We ran WC on FeCo2Pt in P4/mmm and found that its average DOS within approximately ±0.2 eV of the Fermi level is 1.034 states/eV per atom, its avg. Fermi velocity vF is 3.188 10⁵ m/s, its spin polarization ratio near the Fermi energy is -41.99 % and its max. atomic spin moment ms is 2.696 μB.